{"formula": "BiNbLi2O6", "sg": "R3, No. 146", "case": "-1.5% equibiaxial strain in (0001)", "xc": "DFT-r2SCAN", "calculated electronic band gap [eV]": 1.92}
{"formula": "NbCrO4", "sg": "Cmmm, No. 65", "xc": "PET-OMat-S (machine-learned potential)", "remark": "without LO-TO splitting", "ω_max(Γ) [cm⁻¹]": 761}
{"formula": "WBaO3", "sg": "Pm-3m, No. 221", "xc": "DFT-r2SCAN", "bulk elastic modulus [GPa]": 206}
{"formula": "IrO2", "sg": "P42/mnm, No. 136", "case": "+1.5% biaxial (110) strain at constant perpendicular cell length", "xc": "SCAN", "average DOS within approximately ±0.2 eV of the Fermi level [states/eV per atom]": 0.512}